We ran r2SCAN on Pd₄P (Cmmm, no. 65) and found that its total magnetic moment per atom is 0.0 μB per atom. When MgS (F-43m) is calculated with r2SCAN, the total magnetic moment per atom is 0.0 μB per atom. We ran r2SCAN on D03 Fe3Ga (Fm-3m) and found that its total magnetic moment per atom is 1.9 μB per atom. When HfZr₂O₃ (P6̄2m, no. 189) is calculated with r2SCAN, the total magnetic moment per atom is 0.0 μB per atom. We ran PBEsol on Hf₂Ni (I4/mcm, no. 140) and found that its total magnetic moment per atom is 0.0 μB per atom. We ran r2SCAN on CaRh₂O₄ (Pnma, no. 62) and found that its total magnetic moment per atom is 0.0 μB per atom. We ran r2SCAN on Ta₁₂Ni₁₁B₁₀ (P6̄m2, no. 187) and found that its total magnetic moment per atom is 0.0 μB per atom. When V₂SiO₄ (Pmma, no. 51) is calculated with r2SCAN, the total magnetic moment per atom is 0.0 μB per atom. We ran r2SCAN on HfTi₂W (Fm3̄m, no. 225) and found that its total magnetic moment per atom is 0.5 μB per atom. We ran r2SCAN on iron monoaluminide (P4/mmm, no. 123) and found that its total magnetic moment per atom is 0.0 μB per atom. We ran r²SCAN+rVV10 on Cr₃N₂ (R3̄c, no. 167) (remark: the magnetic order is undecided) and found that its total magnetic moment per atom is 0.0 μB per atom. When Bi₂Re₃O₁₂ (I4/mmm, no. 139) is calculated with r2SCAN, the total magnetic moment per atom is 0.0 μB per atom. When DyCo2Si2 (I4/mmm) is calculated with r2SCAN (remark: 4f moments left out), the total magnetic moment per atom is 0.0 μB per atom. When Ti₃SnN (Pm3̄m, no. 221) is calculated with r2SCAN, the total magnetic moment per atom is 0.6 μB per atom. We ran r2SCAN on HfNF (R3̄m, no. 166) and found that its total magnetic moment per atom is 0.0 μB per atom. We ran r2SCAN on ScTi₂C₃ (I4/mmm, no. 139) and found that its total magnetic moment per atom is 0.0 μB per atom. When Hf2AlN (R-3m) is calculated with r2SCAN, the total magnetic moment per atom is 0.0 μB per atom. We ran r2SCAN on Ti2Ni8IrPtAl4 (P4/mmm) and found that its total magnetic moment per atom is 0.0 μB per atom. When Ti₈Ga₄N (P4/mbm, no. 127) is calculated with r2SCAN (remark: the magnetic order is undecided), the total magnetic moment per atom is 0.1 μB per atom. We ran r2SCAN on Fe2Co3B2 (I41/amd) (remark: the magnetic order is undecided) and found that its total magnetic moment per atom is 1.5 μB per atom. We ran r2SCAN on V₅AlC₂ (Immm, no. 71) and found that its total magnetic moment per atom is 0.0 μB per atom. When V₃CrB₂ (Amm2, no. 38) is calculated with r2SCAN, the total magnetic moment per atom is 0.0 μB per atom. When ordered CaGe₀.₇₅Si₀.₂₅ (Pm, no. 6) is calculated with r2SCAN, the total magnetic moment per atom is 0.0 μB per atom. When Zr₃P (Pnma, no. 62) is calculated with PBEsol, the total magnetic moment per atom is 0.0 μB per atom.